According to r²SCAN + transition-state theory with r²SCAN vibrations, IrSi (Pnma, #62) (0.2 at.% Ir-rich) (remark: this method missed its lab check on diffusion in compounds; the perfect crystal would probably distort at 0 K; a lower path may exist; the crystal distorts easily, so it may depend on the cell; may not be converged with the cell's size) has a Arrhenius activation energy at 300 °C of the net-transport (not tracer) diffusivity of Si (along a) of 2.08 eV, a log10 of the net-transport (not tracer) diffusivity of Si in cm²/s at 100 °C (along a) of -33.4, a log10 of the net-transport (not tracer) diffusivity of Si in cm²/s at 300 °C (along a) of -23.6, a log10 of the net-transport (not tracer) diffusivity of Si in cm²/s at 400 °C (along a) of -20.9, a prefactor of the net-transport (not tracer) diffusivity of Si (along a) of 5e-06 cm²/s and an activation volume of the net-transport (not tracer) diffusivity of Si (along a) of 0.75 atomic volumes. At the r2SCAN meta-GGA level, an O atom (bonded to 1 Ga and 3 Zn; 2.82 Å from the defect) at an O vacancy (charge 0; the missing O was bonded to 4 Zn; nearest metals Zn at 1.5 Å, Zn at 1.6 Å, Zn at 2.3 Å, Zn at 2.4 Å and Zn at 3.6 Å) in amorphous Ga-Zn oxide (Ga:Zn = 1:5) (remark: such values missed their lab check; a learned potential made the glass) shows a quadrupole coupling C_Q of ¹⁷O of -3.21 MHz and a field-gradient asymmetry η of 0.66. At the r²SCAN+rVV10 level, a slab model of the orthorhombic Pca21 Hf0.5Zr0.5O2 (011) surface (free-standing, 8 cation layers) (polar axis c, Hf and Zr in alternate planes, at +3% biaxial strain, with 1 × (OH⁻ added on the positive face and H⁺ added on the negative face) per 40 Å² cell) (remark: not checked against measurements) shows a spacing between cation layers 7 and 8 (counted from the polarization's positive face) of 1.508 Å. According to HSE06 on r²SCAN geometries, a Zn atom (neighbours O at 1.87, 1.94 and 2.02 Å; nearest metal Ga at 2.63 Å; 1.96 Å from the defect) at an O vacancy (charge +1; the missing O was bonded to 2 In, 1 Ga and 1 Zn; nearest metals Ga at 1.8 Å, Zn at 2.0 Å, In at 2.5 Å, In at 3.0 Å and Ga at 3.5 Å) in amorphous 5:1:3 indium-gallium-zinc oxide (remark: not checked against measurements; a learned potential made the glass; the isotropic part lacks core polarization; this form is never the stable one in HSE06) has an isotropic ⁶⁷Zn hyperfine coupling of 138 MHz, a principal ⁶⁷Zn hyperfine value (smallest in size) of 124 MHz, a principal ⁶⁷Zn hyperfine value (middle in size) of 129 MHz and a principal ⁶⁷Zn hyperfine value (largest in size) of 162 MHz. According to scalar-relativistic r²SCAN, a neutral F atom interacting with a neutral Ge atom in vacuum (lowest-energy electronic solution found) has an energy of the next electron configuration found above the lowest (0.15 Å apart) of 0.19 eV, an energy of the next electron configuration found above the lowest (0.2 Å apart) of 0.21 eV, an energy of the next electron configuration found above the lowest (0.25 Å apart) of 0.30 eV, an energy of the next electron configuration found above the lowest (0.3 Å apart) of 0.56 eV, an energy of the next electron configuration found above the lowest (0.35 Å apart) of 0.68 eV and an energy of the next electron configuration found above the lowest (0.45 Å apart) of 0.22 eV. At the r²SCAN ΔSCF on HSE06 geometries level, the mean line of the regular C atoms inside the 4H-SiC in a stack of nitrided SiO2 on 4H-SiC(11-20) (remark: one small model of the interface) shows a core-level C 1s binding energy (from the valence band maximum of 4H-SiC, calibrated to one measured line) of 281.80 eV. At the RPBE-D3//r²SCAN+rVV10 level, AlEt3 adsorbed on Si0.5Ge0.5(100), with OH on each dimer's Si and H on its Ge, on alternate sides of the row (coverage 0.82 per nm², intact) (remark: not checked against measurements; one random arrangement of the alloy; counts from the monomer, though the vapour can be largely dimers; at best metastable, as a reacted form is lower in r2SCAN+rVV10) shows an adsorption energy (negative if bound) of -1.28 eV. At the ωB97M-V//ωB97X-D3(BJ) level, the gas-phase dissociation Al(OH)2⁻ → Al(OH) + OH⁻ (remark: not checked against measurements) shows a dissociation energy at 0 K of 2.95 eV.